* monoclinic K2HOCl (space group P2_1/m, #11), +2% uniaxial strain along [001], other dimensions held: r2SCAN meta-GGA lowest optical phonon at the zone centre (negative if imaginary) 56.63 cm⁻¹, mean electronic relative permittivity 2.260, long-wavelength refractive index (mean over directions) 1.503